SiO₂(101) (α-cristobalite, single SiOH: 4.9 nm⁻²), C atom (in C4H12NO3Si; bonded to 2 H, N and C; one of 2 alike) of the adsorbed product of the step O-SiH2(NEt2)* + O3 → O-SiH(NEt2)(OOOH)* (earlier: SiH2(NEt2)2 binds at O-H and loses NEt2 as HNEt2), at a coverage of 0.61/nm² by PBEsol ΔSCF on r²SCAN+rVV10 geometries (remark: not checked against measurements; the product may have lower forms) → C 1s XPS binding-energy shift from gaseous BDEAS C bonded to 2 H, N and C -0.04 eV
fluorinated (1̄11) surface of monoclinic HfO₂ with 18.3 F atoms per nm², C atom (bonded to 3 H and N; one of 2 alike) of intact adsorbed HNMe2, at a coverage of 0.76/nm² by PBEsol ΔSCF on r²SCAN+rVV10 geometries (remark: not checked against measurements; the surface is metastable, as it has a lower form; a bond of the surface opens) → C 1s BE shift from C bonded to 3 H and N in gas-phase Me2NH 0.15 eV